{"formula": "monoclinic ordered In0.2Al0.8As0.6Sb0.4", "sg": "No. 5", "case": "(1 0 0) slab, 14.1 Å thick", "xc": "HSE06", "calculated band gap Eg [eV]": 1.01}
{"formula": "tetragonal V2MoAu", "sg": "No. 123", "xc": "PBEsol", "mean density of states in a window of roughly ±0.4 eV centred on EF [states/eV per atom]": 1.071}
{"formula": "tetragonal CoPtPdCu", "sg": "No. 99", "case": "Fe substitutional on Cu (Fe_{Cu}), 1 of 8 replaced", "xc": "r2SCAN+rVV10", "mean density of states in a window of roughly ±0.4 eV centred on EF [states/eV per atom]": 0.671, "spin polarization ratio near the Fermi energy [%]": -53.07, "total magnetic moment per cell [μ_B]": 24.66, "largest on-site spin moment [μ_B]": 3.482}
{"formula": "tetragonal Nb14WZn", "sg": "No. 123", "case": "neutral Nb vacancy (V_{Nb}) (site 1 of 5), cell size N_atoms = 32", "xc": "r²SCAN", "mean density of states in a window of roughly ±0.4 eV centred on EF [states/eV per atom]": 1.058}
{"formula": "Hf2GaAs3", "sg": "P-4m2", "case": "Hg substituting for Ga, 1 in 8", "xc": "PBEsol", "substitution energy E_sub [eV]": 1.07}
{"formula": "monoclinic ZrSn3Se8", "sg": "No. 10", "case": "two-dimensional crystal, number of layers: 1", "xc": "LDA", "CBM depth below vacuum [eV]": 6.26}
{"formula": "SrSnSeS", "sg": "Cm", "xc": "PBEsol", "remark": "doubtful: the cell and its end members may not have kept one structure", "energy of mixing ΔE_mix (reference states: SrSnS2 and SrSnSe2, both in space group Cm) [meV/atom]": 7.222}
{"formula": "orthorhombic ordered CdS0.5Te0.5", "sg": "No. 31", "case": "neutral Cd vacancy (V_{Cd}) (next to 3 S and 1 Te), cell size N_atoms = 32", "xc": "r²SCAN", "calculated largest energy gap near the Fermi level [eV]": 1.191, "calculated HOMO-LUMO gap [eV]": 0.000}
{"formula": "rhombohedral Co3Al4", "sg": "No. 166", "case": "(10-11) slab, 6.8 Å thick", "xc": "PBEsol", "mean density of states in a window of roughly ±0.2 eV centred on EF [states/eV per atom]": 0.669, "spin polarization ratio near the Fermi energy [%]": -17.32, "largest on-site spin moment [μ_B]": 0.791}
{"formula": "Tl2Cu2SnSe4", "sg": "Fmm2", "xc": "HSE06", "atomic volume [Å³/atom]": 25.4}
{"formula": "tetragonal TiNb3Ni4", "sg": "No. 107", "xc": "r²SCAN", "atomic volume [Å³/atom]": 14.1}
{"formula": "β-MoGe2", "sg": "I4/mmm", "case": "Ag substituting for Ge, 1 in 18", "xc": "rVV10", "remark": "doubtful: it includes the strain energy of another functional's geometry", "substitution energy E_sub [eV]": 1.41}